Within DFT (PBEsol), the band of the Si-Si stretch of Si bonded to three Cl and Si (mixed with the symmetric Si-Cl stretch of Cl bonded to Si; one mode per cell) at the reacting site after the step O-SiMe3* + Si2Cl6 → O-Si(SiCl3)Cl2* + SiMe3Cl (earlier: SiMe3(NMe2) binds at O-H and loses NMe2 as HNMe2; SiCl3 = trichlorosilyl) on SiO2(101) (α-cristobalite, 4.9 single silanols/nm²) (1.6 nm² surface cell) (remark: the product may have lower forms) is found to have a mean length of the stretching bonds of 2.337 Å.